Within rev-vdW-DF2, Br3 Cl1 I2 Ti2 (Pm) (under +4.5% shear between [001] and [010]) is found to have a density of states within about 0.2 eV of the Fermi level of 0.750 states/eV per atom, an energy relative to the unstrained cell of 1.260 meV/atom and a shear stress of 0.311 GPa. Within TASK, NaGaBi (C2/m) (+1.2% shear strain between [100] and [010]) is found to have a density of states within about 0.2 eV of the Fermi level of 0.022 states/eV per atom. Sn1 Y1 Zn1 (P6_3/mmc) was studied in GGA-PBEsol, where its density of states within about 0.2 eV of the Fermi level equals 0.453 states/eV per atom. Mn1 Pt7 (Cmmm) was studied in r²SCAN, where its density of states within about 0.2 eV of the Fermi level equals 1.023 states/eV per atom, its spin polarisation near the Fermi level equals 13.70 % and its largest spin moment on one atom equals 3.928 μB. Ir1 O6 Pd1 Sr1 (P312) was studied in vdW-DF-cx, where its density of states within about 0.2 eV of the Fermi level equals 0.458 states/eV per atom, its spin polarisation near the Fermi level equals 1.94 % and its largest spin moment on one atom equals 1.040 μB. Within MS-B86bl, PdAuSn4 (P4/mmm) is found to have a density of states within about 0.2 eV of the Fermi level of 0.389 states/eV per atom. Hf2 S6 V1 (R-3) was studied in rMGGAC (remark: doubtful: the run may have ended in a false, metastable or unconverged electronic or spin state), where its density of states within about 0.2 eV of the Fermi level equals 0.464 states/eV per atom, its spin polarisation near the Fermi level equals 90.82 % and its largest spin moment on one atom equals 1.275 μB. Br4 Cs2 I2 Nb1 (I4/mmm) was studied in r²SCAN, where its density of states within about 0.2 eV of the Fermi level equals 1.167 states/eV per atom. Hf2 O1 Sn1 (Fdd2) was studied in MS-PBEl, where its density of states within about 0.2 eV of the Fermi level equals 0.273 states/eV per atom. Cu2 Pd1 Te6 (P-31m) was studied in r2SCAN-L, where its density of states within about 0.2 eV of the Fermi level equals 0.547 states/eV per atom. Within r²SCAN, Cu1 P2 Si1 (I-42d) is found to have a density of states within about 0.2 eV of the Fermi level of 0.544 states/eV per atom. Within DFT-LDA, Cd2 In1 Rh3 (P4/mmm) is found to have a density of states within about 0.2 eV of the Fermi level of 0.466 states/eV per atom.